Simulation summary

Sr1 Te2 (I4/mcm, No. 140)
functional: r2SCAN + spin-orbit coupling
remark: The undoped crystal's own electrons and holes change the coefficient by 10 μV/K or more up to 10¹⁸ per cm³ at 600 K and up to 10¹⁹ at 900 K, and the second set's often at heavier doping and lower temperature too. Those values, of which some even have their sign reversed, hang on the gap, and on giving electrons and holes the same relaxation time. r2SCAN usually makes a gap too narrow. HSE06 gives these bands a gap of 0.84 eV
Seebeck coefficient at zero doping and 300 K with 1/τ(E) ∝ DOS(E): 728 μV K⁻¹
Seebeck coefficient at zero doping and 600 K with 1/τ(E) ∝ DOS(E): 397 μV K⁻¹
Seebeck coefficient at zero doping and 900 K with 1/τ(E) ∝ DOS(E): 273 μV K⁻¹

Ag2 Cd1 S1 Si1 Te3 (Cm, No. 8)
functional: r2SCAN + spin-orbit coupling
remark: The undoped crystal's own electrons and holes change the coefficient by 10 μV/K or more up to 10¹⁹ per cm³ at 900 K, and the second set's often at heavier doping and lower temperature too. Those values hang on the gap, and on giving electrons and holes the same relaxation time. r2SCAN usually makes a gap too narrow. HSE06 gives these bands a gap of 1.13 eV
undoped electrical conductivity over relaxation time along the best-conducting direction at 600 K: 0.0054 ×10¹⁸ per Ω m s
undoped electrical conductivity over relaxation time along the best-conducting direction at 900 K: 0.10 ×10¹⁸ per Ω m s
undoped electrical conductivity over relaxation time along the second principal axis at 600 K: 0.0040 ×10¹⁸ per Ω m s
undoped electrical conductivity over relaxation time along the second principal axis at 900 K: 0.071 ×10¹⁸ per Ω m s
lowest principal conductivity over scattering time at 600 K without doping: 0.0033 ×10¹⁸ per Ω m s
lowest principal conductivity over scattering time at 900 K without doping: 0.061 ×10¹⁸ per Ω m s

Cu6TiMoSe8 (P-42m), at 600 K
functional: r2SCAN
phonon thermal conductivity: 2.4 W/(m K)
lattice thermal conductivity κ_l in the absence of isotopic disorder: 2.4 W/(m K)
κ_lat (grain size 100 nm): 1.6 W/(m K)
thermal diffusivity of the lattice: 1.3 mm²/s
constant-volume heat capacity: 1.86 MJ/(m³ K)
heat-capacity-weighted phonon–phonon linewidth in per cent of frequency: 4.0

Mo1 N2 Zn1 (P6_3mc, No. 186), at 600 K
functional: r2SCAN
cutoff frequency for 50% of the phonon heat transport in 100 nm grains: 168 cm^-1
cutoff frequency for 90% of the phonon heat transport in 100 nm grains: 287 cm^-1